Computed values

## HfNbCSn [P63mc]
mBEEF results
remark: doubtful: it includes the strain energy of another functional's geometry
formation energy: -0.65 eV/atom

## CrRh2 [I41/amd]
GGA-PBEsol results
bulk modulus: 253 GPa

## CuZnO2 [P3m1], Bi dopant on a Cu site, 11.1% Bi
r²SCAN results
lattice constant a: 3.236 Å
lattice constant c: 5.311 Å
mean distance from the doped site to its 4 nearest neighbours: 2.230 Å
change in volume per atom: 3.767 %

## ordered Hf0.5Ti0.5Zn [P4/mmm], neutral antisite Ti on the Hf sublattice, 32-atom cell, from the pure elements
rVV10 results
remark: doubtful: it includes the strain energy of another functional's geometry
formation energy: -0.01 eV

## ZrCuSn (11-20) surface [P63mc], 6.6 Å film
MACE-MPA-0 (machine-learned potential) results
surface energy: 1.32 J/m2

## SrAu2Ga2Sn (11-20) surface [P-3m1], 4.5 Å film
GGA-PBEsol results
density of states within about 0.2 eV of the Fermi level: 0.778 states/eV per atom

## ordered Mg2.5Zn0.5Ga2 (110) surface [P4/mmm], 7.0 Å film
LDA results
calculated band gap: 0.00 eV

## WMo2Ge4Si2 (110) surface [Fmm2], 8.0 Å film
GGA-PBEsol results
surface energy: 2.21 J/m2

## Y3IrNi2Al3 [P-62m]
PET-OMat-S (machine-learned potential) results
shear modulus (Hill average): 22.63 GPa
Young's modulus (Hill average): 62.89 GPa
elastic constant C11: 126.7 GPa
elastic constant C12: 67.48 GPa
elastic constant C13: 92.06 GPa
elastic constant C33: 99.51 GPa

## K2TeBr4I2 [C2/m], neutral vacant I site, 36-atom cell
r²SCAN results
largest shift of a host atom: 0.256 Å

## W3RhB3 [Cmcm]
r²SCAN results
density of states within about 0.4 eV of the Fermi level: 0.387 states/eV per atom

## Cu4Sn3SiP8 [C2]
PET-MAD-S 1.6 (machine-learned potential) results
elastic Debye temperature: 271.4 K